Calculated properties

Compound, Symmetry, System, Theory, Lowest E_f(Nb_Ta + Ta_Nb) [eV]
Al3GaNb4Ta2, Amm2, elements: Nb and Ta, r2SCAN+rVV10, 0.20